Computed values

PBEsol gives Tc$_{2}$TiSc [Fm$\bar{3}$m] a net moment of 0.00 μB/atom.

r2SCAN predicts that Cd$_{2}$O$_{3}$H$_{2}$ [P$\bar{3}$m1] has a net moment of 0.00 μB/atom.

HSE06 gives BaIn2PoO6 [R3] a net moment of 0.00 μB/atom.

r2SCAN gives BeRuGe [P4/nmm] a net moment of 0.00 μB/atom.

r2SCAN+rVV10 predicts that Y$_{5}$As$_{2}$O$_{10}$N$_{3}$ [C2/m] has a net moment of 0.00 μB/atom.

r2SCAN gives AlCsSi [P4/nmm] a net moment of 0.00 μB/atom.

r2SCAN predicts that TaP [Fm-3m] has a net moment of 0.00 μB/atom.

r2SCAN gives Li2O2 [C2/c] a net moment of 0.00 μB/atom.

r2SCAN gives Ag$_{3}$Li [P6$_{3}$/mmc] a net moment of 0.00 μB/atom.

r2SCAN gives Tb2Pd3CuP4 [C222] (remark: 4f moments left out) a net moment of 0.00 μB/atom.

PBEsol predicts that orthorhombic ZrCaO$_{3}$ [Pnma] has a net moment of 0.00 μB/atom.

r2SCAN predicts that Sm$_{2}$O$_{2}$CN$_{2}$ [P$\bar{3}$m1] (remark: 4f moments left out) has a net moment of 0.00 μB/atom.

r2SCAN+rVV10 predicts that BaCd2Ge2 [I4/mmm] has a net moment of 0.00 μB/atom.

r2SCAN+rVV10 gives RbCrSCl [P4/nmm] (remark: the magnetic order is undecided) a net moment of 0.00 μB/atom.

r2SCAN+rVV10 predicts that SmSBr [P2$_{1}$/c] (remark: 4f moments left out) has a net moment of 0.00 μB/atom.

r2SCAN predicts that Ba$_{3}$O$_{4}$ [Imm2] has a net moment of 0.00 μB/atom.

HSE06 gives zinc-blende GaAs a net moment of 0.00 μB/atom.

PBEsol gives Sr4NiPd [Pmc21] a net moment of 0.00 μB/atom.

r2SCAN gives Co$_{2}$ThB$_{2}$N [I4/mmm] a net moment of 0.00 μB/atom.

r2SCAN predicts that Al$_{2}$CaP$_{2}$ [P6$_{3}$/mmc] has a net moment of 0.00 μB/atom.

r2SCAN+U predicts that FeLi$_{2}$TeO$_{6}$ [P$\bar{1}$] has a net moment of 0.00 μB/atom.

r2SCAN gives Li3Zn [Fm-3m] a net moment of 0.00 μB/atom.

r2SCAN gives TiZr$_{3}$O$_{8}$ [I$\bar{4}$2m] a net moment of 0.00 μB/atom.

r2SCAN predicts that LaOF [P$\bar{4}$3m] has a net moment of 0.00 μB/atom.

r2SCAN+rVV10 gives WSCl$_{4}$ [P$\bar{1}$] a net moment of 0.00 μB/atom.

PBEsol predicts that Pt$_{3}$CaP [P4/nmm] has a net moment of 0.00 μB/atom.

rev-vdW-DF2 gives IrTe$_{3}$ [P$\bar{3}$1m] a net moment of 0.00 μB/atom.

r2SCAN+D4 gives BN [Cmme] a net moment of 0.00 μB/atom.

PBE predicts that Li2NiIn [F-43m] has a net moment of 0.00 μB/atom.

r2SCAN+D4 gives ferroelectric LiNbO3 [R3c] a net moment of 0.00 μB/atom.

r2SCAN+rVV10 predicts that AuLi$_{3}$Te$_{2}$ [R$\bar{3}$c] has a net moment of 0.00 μB/atom.

r2SCAN predicts that AuCu$_{2}$Ni [P4/mmm] (remark: the magnetic order is undecided) has a net moment of 0.02 μB/atom.